Simulation summary

Q: What does MACE-MPA-0 (machine-learned potential) give for the magnesium cadmium zinc oxide MgCdZnO3 [Imm2, no. 44]?
A: The lowest optical phonon frequency at Γ (imaginary shown as negative) is 78.61 1/cm.

Q: What does r2SCAN meta-GGA give for the (100) surface of NbNi3 [Pmmn] (8.4 Å film)?
A: The surface energy γ is 2.4 J/m².

Task: estimate the GGA-PBEsol result for MgPtZn [Imma].
Answer: computed band-gap energy 0.0 eV

Task: estimate the GGA-PBEsol result for In3NPAs (100) [Imm2, no. 44] (film thickness 4.0 Å).
Answer: surface energy γ 0.5 J/m²

Q: What does r2SCAN+rVV10 give for a sheet of WMoO6 [Pmc21] (2 layers) (remark: doubtful)?
A: The valence band maximum below the vacuum level is 9.1 eV.

Q: What does HSE06@PBE give for a 2D sheet of GeAsSe [Pnna, no. 52] (2-layer)?
A: The electron affinity χ is 3.6 eV.

Q: What does PET-OMat-S (machine-learned potential) give for the cobalt palladium nickel silicide CoPdNi4Si12 [Cmmm, no. 65]?
A: The vt (polycrystal) is 2.878 km s⁻¹ and the ΘD (elastic) is 404.6 K.

Q: What does PET-OMat-S (machine-learned potential) give for beta-tin-type InSb [I-4m2]?
A: The formation energy from the elements is 0.0 eV atom⁻¹.
Experiment gives InSb (zincblende, F-43m) a formation enthalpy of -30.5 kJ/mol, or -0.158 eV/atom (300 K).

Q: What does DFT-LDA give for the (11-20) surface plane of cobalt nickel silicide CoNiSi4 [R-3m, no. 166] (film thickness 5.7 Å) (remark: doubtful: it includes the strain energy of another functional's geometry)?
A: The surface energy γ is 1.9 J/m².

Q: What does PET-OMat-S (machine-learned potential) give for ordered In0.2Al0.8P0.6As0.4 (010) [Cm, no. 8] (film thickness 8.0 Å)?
A: The surface energy γ is 0.7 J/m².

Task: estimate the HSE06@PBE result for ordered ZnS0.5Se0.5 (11-20) [R3m, no. 160] (film thickness 5.9 Å).
Answer: computed direct band gap 3.152 eV

Task: estimate the GGA-PBEsol result for a neutral N vacancy in Ge2N2O [Cmc21] (30-atom cell).
Answer: average outward relaxation of the first-neighbor shell around the defect -0.107 Å and greatest distance moved by any host atom 0.288 Å